KCuO<sub>2</sub> (Cmcm), holes by r2SCAN with spin–orbit coupling (remark: The undoped crystal's own electrons and holes change the coefficient by 10 μV/K or more up to 10¹⁸ per cm³ at 900 K, and the second set's often at heavier doping and lower temperature too. Those values hang on the gap, and on giving electrons and holes the same relaxation time. r2SCAN usually makes a gap too narrow. HSE06 gives these bands a gap of 2.97 eV) -> Seebeck coefficient α for a doping density of 1e+18/cm³ at 600 K 817 μV K⁻¹, Seebeck coefficient α for a doping density of 1e+19/cm³ at 600 K 618 μV K⁻¹, Seebeck coefficient α for a doping density of 1e+20/cm³ at 600 K 420 μV K⁻¹, Seebeck coefficient α for a doping density of 1e+21/cm³ at 600 K 225 μV K⁻¹
K<sub>3</sub>AuGe<sub>4</sub> (Pmmn), electrons by HSE06 with spin–orbit coupling -> Seebeck coefficient α for a doping density of 1e+18/cm³ at 600 K -601 μV K⁻¹, Seebeck coefficient α for a doping density of 1e+19/cm³ at 600 K -404 μV K⁻¹, Seebeck coefficient α for a doping density of 1e+20/cm³ at 600 K -218 μV K⁻¹, Seebeck coefficient α for a doping density of 1e+21/cm³ at 600 K -69 μV K⁻¹
Ba2GeTe2Se2 (P21/m), electrons by HSE06 with spin–orbit coupling -> Seebeck coefficient α for a doping density of 1e+18/cm³ at 600 K -592 μV K⁻¹, Seebeck coefficient α for a doping density of 1e+19/cm³ at 600 K -393 μV K⁻¹, Seebeck coefficient α for a doping density of 1e+20/cm³ at 600 K -198 μV K⁻¹, Seebeck coefficient α for a doping density of 1e+21/cm³ at 600 K -53 μV K⁻¹
kieserite (MgSO<sub>4</sub>·H<sub>2</sub>O), electrons by HSE06 with spin–orbit coupling -> Seebeck coefficient α for a doping density of 1e+18/cm³ at 600 K -495 μV K⁻¹, Seebeck coefficient α for a doping density of 1e+19/cm³ at 600 K -300 μV K⁻¹, Seebeck coefficient α for a doping density of 1e+20/cm³ at 600 K -125 μV K⁻¹
NaGaGe<sub>2</sub>O<sub>6</sub> clinopyroxene, electrons by r2SCAN with spin–orbit coupling -> Seebeck coefficient α for a doping density of 1e+18/cm³ at 600 K -445 μV K⁻¹, Seebeck coefficient α for a doping density of 1e+19/cm³ at 600 K -252 μV K⁻¹, Seebeck coefficient α for a doping density of 1e+20/cm³ at 600 K -92 μV K⁻¹
ZnO2 (Pa-3), electrons by r2SCAN with spin–orbit coupling -> Seebeck coefficient α for a doping density of 1e+18/cm³ at 600 K -821 μV K⁻¹, Seebeck coefficient α for a doping density of 1e+19/cm³ at 600 K -623 μV K⁻¹, Seebeck coefficient α for a doping density of 1e+20/cm³ at 600 K -424 μV K⁻¹, Seebeck coefficient α for a doping density of 1e+21/cm³ at 600 K -224 μV K⁻¹
Au<sub>3</sub>AsS<sub>3</sub> (R3c), electrons by r2SCAN with spin–orbit coupling -> Seebeck coefficient α for a doping density of 1e+18/cm³ at 600 K -617 μV K⁻¹, Seebeck coefficient α for a doping density of 1e+19/cm³ at 600 K -421 μV K⁻¹, Seebeck coefficient α for a doping density of 1e+20/cm³ at 600 K -237 μV K⁻¹, Seebeck coefficient α for a doping density of 1e+21/cm³ at 600 K -74 μV K⁻¹
InAl<sub>3</sub>N<sub>4</sub> (Cm), electrons by HSE06 with spin–orbit coupling -> Seebeck coefficient α for a doping density of 1e+18/cm³ at 600 K -413 μV K⁻¹, Seebeck coefficient α for a doping density of 1e+19/cm³ at 600 K -222 μV K⁻¹, Seebeck coefficient α for a doping density of 1e+20/cm³ at 600 K -75 μV K⁻¹
Hf3ZrO8 (P-1), holes by HSE06 with spin–orbit coupling -> Seebeck coefficient α for a doping density of 1e+18/cm³ at 600 K 752 μV K⁻¹, Seebeck coefficient α for a doping density of 1e+19/cm³ at 600 K 553 μV K⁻¹, Seebeck coefficient α for a doping density of 1e+20/cm³ at 600 K 355 μV K⁻¹, Seebeck coefficient α for a doping density of 1e+21/cm³ at 600 K 159 μV K⁻¹
Na5Y4Si4O16F (I-4), holes by r2SCAN with spin–orbit coupling (remark: The holes are so heavy that they may hop rather than move in bands, which the calculation assumes) -> Seebeck coefficient α for a doping density of 1e+18/cm³ at 600 K 842 μV K⁻¹, Seebeck coefficient α for a doping density of 1e+19/cm³ at 600 K 643 μV K⁻¹, Seebeck coefficient α for a doping density of 1e+20/cm³ at 600 K 445 μV K⁻¹, Seebeck coefficient α for a doping density of 1e+21/cm³ at 600 K 248 μV K⁻¹
LiScP2O7 (P21), holes by r2SCAN with spin–orbit coupling (remark: The holes are so heavy that they may hop rather than move in bands, which the calculation assumes) -> Seebeck coefficient α for a doping density of 1e+18/cm³ at 600 K 814 μV K⁻¹, Seebeck coefficient α for a doping density of 1e+19/cm³ at 600 K 615 μV K⁻¹, Seebeck coefficient α for a doping density of 1e+20/cm³ at 600 K 417 μV K⁻¹, Seebeck coefficient α for a doping density of 1e+21/cm³ at 600 K 214 μV K⁻¹
MoO2F2 (Cmcm), electrons by r2SCAN with spin–orbit coupling -> Seebeck coefficient α for a doping density of 1e+18/cm³ at 600 K -698 μV K⁻¹, Seebeck coefficient α for a doping density of 1e+19/cm³ at 600 K -500 μV K⁻¹, Seebeck coefficient α for a doping density of 1e+20/cm³ at 600 K -305 μV K⁻¹, Seebeck coefficient α for a doping density of 1e+21/cm³ at 600 K -137 μV K⁻¹